Compound, Space group, System, Theory, Remark, Substitution energy E_sub [eV]
PbB2GeO6, R-3, "Si substituting for B, substitution level 1/8", DFT-PBEsol, doubtful, 1.63
CdZn7S8, P3m1, "Li substituting for Cd, 1 in 4", r2SCAN+D3(BJ)-ATM, doubtful: it includes the strain energy of another functional's geometry, -0.16
CdTe (cadmium(II) telluride), P3m1, "Bi substituting for Te, substitution level 1/18", PBE+D3(BJ), doubtful: it includes the strain energy of another functional's geometry, 2.12
K2TaNbO6, R3m, "Ti substituting for Nb, 1 in 4", DFT-PBE, -, 1.52
Ag3Mg, I4/mmm, "Li substituting for Mg, substitution level 1/8", DFT (LDA), doubtful: it includes the strain energy of another functional's geometry, 0.23
IrRu5, R32, "Pt substituting for Ir, substitution level 1/4", DFT (LDA), doubtful: it includes the strain energy of another functional's geometry, 0.28
ordered In0.25Ga0.25Al0.5Sb, P1, "Sn substituting for Al (site 2 of 2), substitution level 1/8", DFT-PBE, doubtful, 0.60
ordered LiZnAs0.75P0.25, P-43m, "Si substituting for P, substitution level 1/4", MACE-MPA-0 (machine-learned potential), -, 1.52
In2TeSe, P63mc, "Sn substituting for In (next to 1 In and 3 Se), 1 in 16", r2SCAN+D3(BJ), -, 1.30
ordered Ga0.5Al0.5P, P3m1, "Hg substituting for Al, substitution level 1/9", revPBE+D3, doubtful: it includes the strain energy of another functional's geometry, 2.34
MoP (molybdenum monophosphide), P3m1, "Cl substituting for P, substitution level 1/18", PET-MAD-S 1.6 (machine-learned potential), -, 2.51
ordered Mg0.5Zn0.5SnO3, R3, "Sb substituting for Sn (site 2 of 2), substitution level 1/8", PET-OMat-S (machine-learned potential), -, 1.03
ordered Sn0.5Ge0.25Si0.25O2, C2/m, "Bi substituting for Sn, substitution level 1/6", MACE-MPA-0 (machine-learned potential), -, 2.87
ordered Ga0.5Al0.5Bi, P1, "P substituting for Bi (site 6 of 6), substitution level 1/12", PBE+D3(BJ), doubtful: it includes the strain energy of another functional's geometry, -0.81
Sn2Au7Cs4, R-3m, "Al substituting for Sn, substitution level 1/4", MACE-MPA-0 (machine-learned potential), -, 0.04
NbW2ReS8, Pmm2, "Ta substituting for W (site 2 of 2), 1 in 4", PET-OMAD-S (machine-learned potential), doubtful: it includes the strain energy of another functional's geometry, -0.36